Calculated properties

| compound | symmetry | case | theory | remark | S 2p binding energy minus that of sulfur substituting for oxygen in charge state 0 [eV] | initial-state S 2p binding-energy shift with respect to the S_O defect with charge 0 [eV] | final-state relaxation contribution to the S 2p BE shift (reference: S on the O sublattice at charge 0) [eV] |
|---|---|---|---|---|---|---|---|
| monoclinic HfO2 | P21/c | Ba on Hf's site next to S on O's site, charge -2, on the O site with 3 Hf at 2.04 to 2.14 Å, atom: S with 4 Hf at 2.40 to 3.22 Å, 9 O at 2.63 to 3.07 Å and 1 Ba at 2.87 Å, part of the defect | r2SCAN ΔSCF | such values missed their lab check, which had only other elements | -0.61 | -0.56 | -0.05 |